{"compound": "BN", "space_group": "F-43m", "system": "recoiling N atom, bonded to 4 B, 184-atom cell at 0 K, kicked about 3° off [111], 68° from pointing at a bonded neighbour, on a line that passes 0.2 Å from the B atom 4.7 Å ahead", "method": "r2SCAN molecular dynamics", "remark": "not checked against measurements", "stored energy of the relaxed damage for a recoil energy of 32.6 eV [eV]": 14.58, "stored energy of the relaxed damage for a recoil energy of 35.7 eV [eV]": 14.58}
{"compound": "InGaZnO4", "system": "recoiling O atom, layered, ordered Ga/Zn sites, lattice constants b < a < c, 2 Ga + 2 Zn neighbours, 182 atoms, T = 0 K, PKA direction [0.73 1 0.09], 38° from the nearest bond direction, impact parameter 0.5 Å on the O atom 3.2 Å along the path", "method": "r2SCAN molecular dynamics", "remark": "not checked against measurements", "stored energy of the relaxed damage for a recoil energy of 15.7 eV [eV]": 5.80, "stored energy of the relaxed damage for a recoil energy of 17.2 eV [eV]": 5.80}